DFT results

Q: What does r²SCAN give for Hf0.5Zr0.5O2 (polar orthorhombic, No. 29) doped with Mg and W on 6.25% and 6.25% of the cation sites respectively (zero pressure, one Hf14Zr14Mg2W2O64 SQS) (remark: not checked against measurements)?
A: The polycrystalline bulk modulus in the Hill approximation is 186 GPa and the G_H is 101 GPa.

Q: What does LDA give for Hf0.5Zr0.5O2:Se in the polar Pca21 orthorhombic phase, 6.25% anion-site substitution (zero pressure, one Hf16Zr16O60Se4 SQS) (remark: not checked against measurements)?
A: The polycrystalline bulk modulus in the Hill approximation is 204 GPa and the G_H is 80 GPa.

Q: What does r2SCAN+rVV10 give for polar orthorhombic (Pca21) ZrO2 with C on 3.12% of the anion sites and compensating vacancies on 3.12% of the O sites (stress-free, Zr32C2O60 cell) (remark: not checked against measurements)?
A: The polycrystalline bulk modulus in the Hill approximation is 214 GPa and the G_H is 97 GPa.

Task: estimate the r2SCAN+rVV10 result for the P21/c monoclinic phase of HfO2 with Sr dopants on 6.25% of cation sites and Mo co-dopants on 6.25% (zero pressure, one Hf28Sr2Mo2O64 SQS) (remark: not checked against measurements).
Answer: polycrystalline bulk modulus in the Hill approximation 155 GPa and G_H 88 GPa

Q: What does r2SCAN+rVV10 give for t-phase HfO2 (space group P42/nmc) with 6.25 cation% Ba and 6.25 cation% W (zero pressure, one Hf28Ba2W2O64 SQS) (remark: not checked against measurements; the tetragonal cell is distorted, and is tetragonal only on average)?
A: The polycrystalline bulk modulus in the Hill approximation is 202 GPa and the G_H is 59 GPa.

Q: What does r2SCAN+rVV10 give for HfO2 (polar orthorhombic, No. 29) doped with Si and Ce on 3.12% and 3.12% of the cation sites respectively (zero pressure, one Hf30SiCeO64 SQS) (remark: not checked against measurements; uncertain, as one strain is very soft)?
A: The polycrystalline bulk modulus in the Hill approximation is 212 GPa and the G_H is 108 GPa.

Task: estimate the r2SCAN+rVV10 result for aluminum–gadolinium co-doped tetragonal Hf0.5Zr0.5O2 (P42/nmc), on 3.12% and 3.12% of cation sites respectively, with 1.56% of O sites vacant as compensation (zero pressure, one Hf15Zr15AlGdO63 SQS) (remark: not checked against measurements).
Answer: polycrystalline bulk modulus in the Hill approximation 184 GPa and G_H 55 GPa

Task: estimate the GGA-PBEsol result for polar orthorhombic (Pca21) Hf0.5Zr0.5O2 with Al on 12.5% of the cation sites and Mo on 6.25% of the cation sites (stress-free, one quasi-random Hf13Zr13Al4Mo2O64 cell) (remark: not checked against measurements; uncertain, as one strain is very soft).
Answer: polycrystalline bulk modulus in the Hill approximation 153 GPa and G_H 75 GPa

Task: estimate the r²SCAN result for polar orthorhombic (Pca21) Hf0.5Zr0.5O2 with Y on 6.25% of the cation sites and W on 3.12% of the cation sites (stress-free, one quasi-random Zr15Hf14Y2WO64 cell) (remark: not checked against measurements).
Answer: polycrystalline bulk modulus in the Hill approximation 199 GPa and G_H 106 GPa

Task: estimate the r2SCAN+rVV10 result for HfO2 (polar orthorhombic, No. 29) doped with Al and P on 3.12% and 3.12% of the cation sites respectively (zero pressure, one Hf30AlPO64 SQS) (remark: not checked against measurements; a more distorted form of the stress-free polar phase is lower).
Answer: polycrystalline bulk modulus in the Hill approximation 201 GPa and G_H 102 GPa

Task: estimate the GGA-PBEsol result for Hf0.5Zr0.5O2 (polar orthorhombic, No. 29) doped with Al on 6.25% of cation sites and F on 3.12% of anion sites (zero pressure, one Hf15Zr15Al2O62F2 SQS) (remark: not checked against measurements).
Answer: polycrystalline bulk modulus in the Hill approximation 197 GPa and G_H 99 GPa

Q: What does LDA give for Si-substituted Pca2₁ Hf0.75Zr0.25O2, 3.12% of cation sites (zero pressure, one Hf23Zr8SiO64 SQS) (remark: not checked against measurements)?
A: The polycrystalline bulk modulus in the Hill approximation is 221 GPa and the G_H is 109 GPa.